When BaSrMgAs2 [Cmc21] is calculated with DD-PBE0, the computed band gap is 1.6 eV.
When ZrTe2S6 [C2/m] (-3% biaxial strain in the (001) plane, other dimensions held) is calculated with HSE06+D3(BJ), the computed band gap is 1.0 eV.
We ran r²SCAN on Ta3Co3Rh2 [Amm2] and found that its computed band gap is 0.0 eV.
We ran ωB97X on Rb2AgIrF6 [Fm-3m] and found that its computed band gap is 9.2 eV.